Computed values

compound	case	theory	remark	initial-state ΔBE(In 1s) vs. the In mean in the defect-free film [eV]	ΔE_B(In 1s, initial state) with respect to the same site in the defect-free cell [eV]
amorphous InGaZnO4	In atom (neighbours O at 2.10, 2.12, 2.12, 2.17 and 2.18 Å; nearest metal Ga at 3.26 Å; 2.5 Å from the defect) at interstitial H (charge +1; as a hydroxyl; nearest metals Ga at 2.4 Å, Ga at 2.5 Å, In at 2.5 Å, In at 2.6 Å and Zn at 3.3 Å)	DFT-r2SCAN	not checked against measurements; a learned potential made the glass; without the cell's charged background, about 0.2 eV higher per unit of positive charge; with the core hole its sign may differ	0.17	0.39